{"compound": "clean Mo(110)", "system": "reaction Mo(C6H6)2 → C12H11Mo* + H* (by C-H scission) at a full inhibitor layer of bis(dimethylamino)dimethylsilane (bound by SiMe2(NMe2)2 → SiC6H17N2* + ½ H2; 2.0 per nm²), surface cell area 1.54 nm², p = 10 Pa", "method": "transition-state theory on rev-vdW-DF2//r²SCAN+rVV10", "remark": "not checked against measurements; a structure isn't fully relaxed; an unconfirmed saddle; assumes that the H is carried off; the inhibitors move aside, over an unknown barrier; with estimated vibrations", "log10 of net reaction events per site per second at 150 °C, disregarding competing reactions": -14.9, "log10 of net reaction events per site per second at 250 °C, disregarding competing reactions": -12.2, "log10 of net reaction events per site per second at 350 °C, disregarding competing reactions": -10.3}